DFT results

We ran r²SCAN-L on AuRh5 in P4/mmm, no. 123 (remark: doubtful: it includes the strain energy of another functional's geometry) and found that its ΔH_f is 0.1 eV/atom.

We ran r2SCAN on Ti2CaKO6 in P4/mmm, no. 123 and found that its ΔH_f is -3.0 eV/atom.

We ran r2SCAN on AuCo8Hf3 in R3m, no. 160 and found that its ΔH_f is -0.3 eV/atom.

We ran LDA on B2 MgLa in Pm-3m and found that its ΔH_f is -0.1 eV/atom. Experimentally, it has a formation enthalpy of -17.991 kJ/mol (298 K).

We ran HSE06 on GaAl5Ni6 in Cmmm, no. 65 and found that its ΔH_f is -0.7 eV/atom.

We ran SG4 on 87R-carborundum and found that its ΔH_f is -0.3 eV/atom. Measurements on SiC (β, cubic, F-43m) find a formation enthalpy of -65.3 kJ/mol (298 K).

We ran SevenNet-l3i5 (machine-learned potential) on IrZnCl6 in R-3, no. 148 and found that its ΔH_f is -0.6 eV/atom.

When Hf3TiO8 in R-3m is calculated with r2SCAN, the ΔH_f is -3.6 eV/atom.

When Li3MgCd4 in P-4m2 is calculated with r2SCAN, the ΔH_f is -0.3 eV/atom.

When Co3Zr2Y in P4/mmm, no. 123 is calculated with MACE-MPA-0 (machine-learned potential), the ΔH_f is -0.3 eV/atom.

We ran MS0 on V8Ir in I4/mmm (remark: doubtful: it includes the strain energy of another functional's geometry) and found that its ΔH_f is -0.3 eV/atom.

When PbMg5SSe5 in R3, no. 146 is calculated with PBEsol, the ΔH_f is -1.1 eV/atom.

We ran HSE06 on PbMg4SiO8 in P3m1, no. 156 and found that its ΔH_f is -2.3 eV/atom.

We ran HSE06 on SbB3N2P2 in P3m1, no. 156 (remark: doubtful: it includes the strain energy of another functional's geometry) and found that its ΔH_f is 0.0 eV/atom.

We ran LDA on SnHfS3Te in P3m1, no. 156 (remark: doubtful: it includes the strain energy of another functional's geometry) and found that its ΔH_f is -0.9 eV/atom.

When AlGa5Co6 in Cmmm, no. 65 is calculated with MACE-MPA-0 (machine-learned potential), the ΔH_f is -0.3 eV/atom.

When SnPb5Se4Te2 in Pm, no. 6 is calculated with BLYP (remark: doubtful: it includes the strain energy of another functional's geometry), the ΔH_f is -0.4 eV/atom.

We ran MS0 on Ti3Co2PdSi3 in Amm2 (remark: doubtful: it includes the strain energy of another functional's geometry) and found that its ΔH_f is -0.7 eV/atom.

We ran vdW-DF on LuHBrI in P-3m1, no. 164 (P-3m1 ordered phase, 15% dissimilar pairs) (remark: doubtful: it includes the strain energy of another functional's geometry) and found that its ΔH_f is -1.5 eV/atom.

When ZnNiC6N6 in Fm-3m, no. 225 is calculated with vdW-DF2 (remark: doubtful: it includes the strain energy of another functional's geometry), the ΔH_f is 0.3 eV/atom.

We ran MACE-MPA-0 (machine-learned potential) on Ni3PtCuCo3 in Fmmm, no. 69 and found that its ΔH_f is 0.0 eV/atom.

We ran PBEsol on V3TaGe8 in Immm, no. 71 and found that its ΔH_f is -0.2 eV/atom.

We ran rev-vdW-DF2 on 1T-niobium(IV) selenide in P-3m1, no. 164 and found that its ΔH_f is -0.8 eV/atom.

We ran r2SCAN on Al3Au2IrHf3 in P-62m, no. 189 and found that its ΔH_f is -0.8 eV/atom.

We ran r2SCAN on AuNa4I2Cl in P-1, no. 2 and found that its ΔH_f is -1.3 eV/atom.

We ran RPA@PBEsol on NiPtMoV in Pmmm, no. 47 (remark: doubtful: it includes the strain energy of another functional's geometry) and found that its ΔH_f is -0.3 eV/atom.

We ran PBEsol on YAuOS in Cmme and found that its ΔH_f is -2.0 eV/atom.

When In3Ga2As5 in I-4m2 is calculated with r2SCAN, the ΔH_f is -0.4 eV/atom.

When PdNa2Br6 in R-3, no. 148 is calculated with PET-OMat-S+D3(BJ) (machine-learned potential), the ΔH_f is -1.1 eV/atom.

When Hg2Pb3S5 in C2/m, no. 12 is calculated with PBEsol, the ΔH_f is -0.3 eV/atom.

When BaScGeF in P4/nmm is calculated with SCAN (remark: doubtful: it includes the strain energy of another functional's geometry), the ΔH_f is -2.0 eV/atom.

We ran OFR2 on Mo3NbSe6Te2 in P3m1, no. 156 (remark: doubtful: it includes the strain energy of another functional's geometry) and found that its ΔH_f is -0.7 eV/atom.